Computed values

Formula & Space group & System & Functional & Remark & Result \\
\hline
Mo4Pt & R-3m & - & PBEsol & - & ρλ figure of merit for c-axis transport 9.163 10⁻¹⁶ Ω m²; Poisson's ratio (Voigt–Reuss–Hill average) 0.335; longitudinal sound velocity v_l (polycrystalline) 5.718 km/s; polycrystalline transverse sound velocity 2.848 km/s; Debye temperature derived from elastic moduli 383.0 K \\
MgTi & P-6m2 & - & PBEsol & - & ρλ figure of merit for c-axis transport 182.1 10⁻¹⁶ Ω m² \\
LaPt3P & P4mm & - & r²SCAN & - & ρλ figure of merit for c-axis transport 15.06 10⁻¹⁶ Ω m² \\
SrMgGa2 & R3m & - & r²SCAN & - & ρλ figure of merit for c-axis transport 15.41 10⁻¹⁶ Ω m² \\
Sr2Cu2InSi & P4mm & fixed Sr2Ir2InSi cell & PBEsol & - & ρλ figure of merit for c-axis transport 51.30 10⁻¹⁶ Ω m² \\
BaAg5 & P6/mmm & - & PBEsol & - & ρλ figure of merit for c-axis transport 9.074 10⁻¹⁶ Ω m² \\
Mg5Pd & P4/mmm & - & r²SCAN & - & ρλ figure of merit for c-axis transport 12.49 10⁻¹⁶ Ω m² \\
BaAu2AgZn2 & P-3m1 & - & r²SCAN & - & ρλ figure of merit for c-axis transport 53.88 10⁻¹⁶ Ω m² \\
SrPt3Si2 & P6/mmm & - & PBEsol & - & ρλ figure of merit for c-axis transport 6.707 10⁻¹⁶ Ω m²; Poisson's ratio (Voigt–Reuss–Hill average) 0.350; longitudinal sound velocity v_l (polycrystalline) 4.426 km/s; polycrystalline transverse sound velocity 2.124 km/s; Debye temperature derived from elastic moduli 275.0 K \\
Ta2WAl3 & R-3m & fixed Hf2WAl3 cell & r²SCAN & - & ρλ figure of merit for c-axis transport 14.02 10⁻¹⁶ Ω m² \\
TaSb2 & P4/nmm & - & r²SCAN & - & ρλ figure of merit for c-axis transport 30.17 10⁻¹⁶ Ω m² \\
MgLaZnIn2 & I-4m2 & - & r²SCAN & - & ρλ figure of merit for c-axis transport 34.19 10⁻¹⁶ Ω m² \\
TiPdSi & P-6m2 & - & r2SCAN+rVV10 & - & ρλ figure of merit for c-axis transport 8.464 10⁻¹⁶ Ω m² \\
Mg2Pd3Sb & P-3m1 & - & r²SCAN & - & ρλ figure of merit for c-axis transport 13.04 10⁻¹⁶ Ω m² \\
W4Ru & I4/mmm & - & r²SCAN & - & ρλ figure of merit for c-axis transport 7.057 10⁻¹⁶ Ω m² \\
SrZn2GaGe & I4mm & - & r²SCAN & - & ρλ figure of merit for c-axis transport 31.33 10⁻¹⁶ Ω m² \\
Zr2SnN & R3m & fixed Ti2SnN cell & PBEsol & doubtful & ρλ figure of merit for c-axis transport 28.23 10⁻¹⁶ Ω m² \\
PtAu & P4/nmm & superlattice with a 2 + 2 repeat & PBEsol & - & ρλ figure of merit for c-axis transport 10.96 10⁻¹⁶ Ω m² \\
Cu2In2Sn & P-3m1 & on the lattice of Rh2In2Sn & r²SCAN & - & ρλ figure of merit for c-axis transport 10.78 10⁻¹⁶ Ω m² \\
NbV2Au3 & P4/mmm & fixed NbV2Rh3 cell & r²SCAN & - & ρλ figure of merit for c-axis transport 15.85 10⁻¹⁶ Ω m² \\
YZn2Al2 & I4/mmm & - & r²SCAN & - & ρλ figure of merit for c-axis transport 21.24 10⁻¹⁶ Ω m² \\
Ti4IrRh & P4/mmm & - & r²SCAN & - & ρλ figure of merit for c-axis transport 24.28 10⁻¹⁶ Ω m² \\
BaCu2AsP & I4mm & fixed BaRh2AsP cell & r²SCAN & - & ρλ figure of merit for c-axis transport 24.16 10⁻¹⁶ Ω m² \\
CaMgPd2Zn & I-4m2 & - & PBEsol & - & ρλ figure of merit for c-axis transport 13.36 10⁻¹⁶ Ω m² \\